Simulation summary

compound	system	functional	remark	result
atomic N adsorbed on Si(111), with one CH3 on each top Si atom	0.87 adsorbates per nm²	r²SCAN+rVV10	a bond of the surface opens	vacuum level shift ΔE$_{vac}$ due to adsorption 0.02 eV; absolute Hirshfeld spin moment of the adsorbate 0.06 μB
C2H2 adsorbed on hydroxylated monoclinic HfO2(-111), with 2.3 terminal OH and 2.3 bridging OH per nm²	coverage 0.76 per nm², intact	r²SCAN+rVV10	a bond of the surface opens	vacuum level shift ΔE$_{vac}$ due to adsorption 0.03 eV
C$_{2}$H$_{2}$ adsorbed on a β-Si$_{3}$N$_{4}$(0001) surface terminated with 6.0 NH$_{2}$ nm⁻² and 6.0 NH nm⁻²	associative (non-dissociative) adsorption at 0.67 nm⁻²	r²SCAN+rVV10	-	vacuum level shift ΔE$_{vac}$ due to adsorption 0.05 eV